{"compound": "tetragonal As2GaTl", "space_group": "P4/mmm", "method": "PBEsol", "remark": "doubtful", "average band velocity magnitude at E_F [10⁵ m/s]": 9.006}
{"compound": "delta-Al3Ni2", "space_group": "P-3m1", "method": "LDA", "theoretical bandgap energy [eV]": 0.00}